Calculated properties

Q: What does a test of r²SCAN+U's magnetic order (no splitting calculated) give for orthorhombic MnBO3 [Pnma]?
A: The mean altermagnetic splitting in HSE06 is 0.000 eV.

Q: What does DD-RSH-CAM with spin-orbit coupling give for MgZnTe2 [I-42d]?
A: The calculated band gap is 3.06 eV.

Q: What does r2SCAN give for rhombohedral Na5AgAs2 [R-3m]?
A: The net moment is 0.00 μB/atom.

Q: What does r2SCAN give for trigonal MgHfFe3Ge [P-3m1]?
A: The energy of formation is -0.22 eV/atom.